Computed values

PBE0-D3(BJ)//ωB97X-D3(BJ) predicts that the gas-phase dissociative ionization e⁻ + HfI(NMe2)3 → HfI(NMe2)2⁺ + NMe2 + 2 e⁻ (remark: not checked against measurements) has a thermochemical threshold energy at 0 K of 10.04 eV.
RPBE//r2SCAN+rVV10 predicts that the reaction ZrCp(NMe2)3 → Zr(C5H5)(NMe2)2* + NMe2* (ZrCp(NMe2)3 = (cyclopentadienyl)tris(dimethylamido)zirconium) on clean W(110) (1.13 nm² cell) (remark: r2SCAN+rVV10 missed its lab check on barriers; crowded by its periodic images) has a transition-state energy (relative to the separated reactants) of 0.71 eV.
DFT (r2SCAN) gives tetragonal P42/nmc Hf0.5Zr0.5O2 with Lu and Nb substituting 12.5% and 12.5% of the cations, respectively (stress-free, one quasi-random Hf12Zr12Lu4Nb4O64 cell) (remark: the same calculation in r2SCAN+rVV10 missed its lab check) an energy relative to the polar Pca21 phase of 9.1 meV per formula unit.
transition-state theory on r2SCAN+rVV10 predicts that one N2 molecule in amorphous HfSiO4 (at one cell's bottleneck, in a ring of 2 Hf, 6 Si and 8 O atoms, centred 1.5 Å from the nearest atom of the undisturbed glass, closest contact N to O 2.46 Å) (remark: not checked against measurements; a learned potential made the glass; bonds of the glass change; uncertain by an order of magnitude or more; a real film may be far more permeable) has a log10 of the permeability in mol/(m s Pa) (that cell's, dilute gas, 25 °C) of -34.3, a log10 of the permeability in mol/(m s Pa) (that cell's, dilute gas, 200 °C) of -27.1, a log10 of the permeability in mol/(m s Pa) (that cell's, dilute gas, 400 °C) of -23.4 and a log10 of the permeability in mol/(m s Pa) (that cell's, dilute gas, 900 °C) of -19.5.
detailed balance with unit sticking on rev-vdW-DF2 predicts that the adsorption complex of cyclo[CH2CH2CH2CHCH] on the (011) plane of MnP-type RhSi terminated by Si atoms (b the shortest axis, c the longest) (remark: this method missed its lab check on binding energies) has a log10 of the desorption rate constant in s⁻¹ (200 °C) of 7.3, a log10 of the desorption rate constant in s⁻¹ (300 °C) of 9.2 and a log10 of the desorption rate constant in s⁻¹ (400 °C) of 10.5.
r2SCAN+rVV10 gives layered hexagonal (held flat) AlN with compensating vacancies on 4.17% of the cation sites and compensating vacancies on 4.17% of the N sites (stress-free, Al46N46 cell) a volume per cation site of 19.49 Å³ and a c/a ratio of 1.255.
HISS gives a substitutional Sb impurity at the Ga site in gallium mononitride (GaN) (net spin 0 μB at charge +2 and 1 μB at charge +1) (remark: from an extrapolated curve; such barriers missed their lab check, and real ones can be far lower) a classical capture barrier from the configuration-coordinate curves (electron capture at charge +2) of 0.00 eV, a Marcus capture barrier (electron capture at charge +2) of 0.00 eV and a Marcus capture barrier (hole capture at charge +1) of 1.34 eV.
RPBE-D3//r2SCAN+rVV10 gives HBr on clean monoclinic ZrO2(-111) (coverage 0.75 per nm², intact) (remark: not checked against measurements; at best metastable, as a reacted form is lower in r2SCAN+rVV10) an adsorption energy (negative if bound) of -0.33 eV.